compound & case & theory & remark & segregation energy at the most stable site, relative to a substitutional site in bulk RuAl (negative = favorable segregation) [eV] \\
\hline
Mo substituting for Al at the Σ3 (112)[1-10] symmetric tilt grain boundary in CsCl-type RuAl & one solute atom per 0.87 nm² & RPBE & not checked against measurements & -0.47 \\